At the GGA-PBEsol level, Ni3Fe2Mn in Pmmm, No. 47 shows a cell length a of 2.456 Å, a b lattice parameter of 3.542 Å, a unit cell dimension c of 7.391 Å, a calculated density of 8.848 g/cm3, an avg. NN distance rNN of 2.451 Å and a smallest interatomic separation of 2.440 Å.
According to WC, the (010) surface of Zr2HfCN2 in Immm, No. 71 (4.6 Å slab) has a work function φ of 2.17 eV.
According to HSE, Ti2CaSrO6 in I-42m, No. 121 has a computed min. direct gap of 3.632 eV.
According to LDA, Ga-site Si (Si_Ga) (site 2 of 2) in 2H epsilon-GaSe (site fraction 1/16) (remark: doubtful) has a net spin magnetization integrated over the cell of 0.000 Bohr magnetons and a maximum spin magnetic moment on a single atom of 0.000 Bohr magnetons.
At the r2SCAN+rVV10 level, NiCo3Si8 in Fmmm, No. 69 shows a density of states within about 0.4 eV of the Fermi energy of 0.250 states/eV per atom.
At the GGA-PBEsol level, the (11-20) surface of rhombohedral LaGaO3 in R-3c (11.1 Å film) shows an electron affinity (EA) of 3.50 eV.
According to GGA-PBEsol, a neutral Si vacancy in TiSi in Cmmm (under +0.8% of biaxial strain in the (010) plane, 32-atom cell, Si-rich) has a formation energy of 2.25 eV.
According to SCAN, ordered CdSe0.25S0.75 in P-43m, No. 215 (remark: doubtful: it includes the strain energy of another functional's geometry) has an enthalpy of mixing ΔH_mix from the F-43m end members CdS and CdSe of 4.477 meV per atom.
According to LDA, the (010) surface of Ga2AlP2As in Cm (7.8 Å film) has an ionisation energy of 5.45 eV.
According to GGA-PBEsol, vanadium-site Ta (Ta_V) in NiCoVSi3 in R3m, No. 160 (site fraction 1/4) has a substitution energy E_sub of 0.24 eV.
According to PBE+D3(BJ), neutral antisite S on the Se sublattice (S_Se) in ReMoS3Se in P3m1, No. 156 (periodic cell with 24 atoms) (remark: doubtful: the cells may differ in a second way, such as a distortion that only some of them made, so their differences needn't come from the stated change) has an average displacement of first-nearest-neighbor atoms away from the defect site of -0.204 Å and a maximum host-atom displacement of 0.231 Å.
At the GGA-PBEsol level, an ultrathin sheet of WS2 shows a cell length a of 3.146 Å and a vertical distance between the top and bottom atoms of 3.137 Å.
According to PBE+D4, a neutral Bi vacancy (site 2 of 6) in Bi3Te2Se in P3m1 (36-atom cell, from the pure elements) (remark: doubtful: it includes the strain energy of another functional's geometry) has a formation energy of 1.92 eV.
At the GGA-PBE level, a neutral F interstitial defect (F_i) in ordered Ga0.25Al0.75As in Amm2, No. 38 (periodic cell with 32 atoms) shows a computed widest gap in the density of states around EF of 1.171 eV and a computed energy gap between occupied and unoccupied states of 0.000 eV. Experiment gives undoped Ga0.25Al0.75As (alloy, F-43m) a band gap of 2.0 eV (300 K, indirect, Schottky barrier photoresponse).
According to PET-MAD-S 1.6 (machine-learned potential), the (100) surface of LiAgF2 in Pmn21 (9.4 Å film) has a surface energy σ of 0.44 J m-2.
At the vdW-DF-cx level, the (100) surface of Li2Sn5 in P4/mbm (5.1 Å film) shows a density of states within about 0.2 eV of the Fermi energy of 0.416 states/eV per atom.